Calculated properties

Nb_2 cluster adsorbed on the α-cristobalite SiO2(101) surface at a coverage of 4.9 single silanols/nm², best structure from the search, no reaction with the substrate by DFT (PBEsol) (remark: the same calculation in r2SCAN+rVV10 missed its lab check; rests on an intact structure that is metastable against reacting with the surface; the program warned about an electronic state; a cluster reacted with the surface in this method) → average energy per atom needed to remove all atoms of the cluster from the surface to vacuum as free atoms 3.49 eV